Formula & Space group & Theory & Result \\
\hline
Tl2Zr(PO4)2 & P-3 & r²SCAN & me* (∥ ab) 0.71 mₑ; electron effective mass along c 2.5 mₑ \\
AgH4Te & C2/m & r²SCAN+rVV10 & me* (10° from [100]) 0.53 mₑ; effective mass of electrons along the crystallographic b axis 1.7 mₑ; me* (10° from c*) 4.3 mₑ \\
CsPt2Se3 & R-3m & r²SCAN+rVV10 & me* (∥ ab) 0.34 mₑ; electron effective mass along c 0.82 mₑ \\
K2PbThS4 (potassium lead thorium sulfide) & P2/m & r²SCAN+rVV10 & effective mass of electrons along the crystallographic b axis 0.66 mₑ; me* at 2° from [101] 0.76 mₑ; me* at 4° from [10−1] 6.6 mₑ \\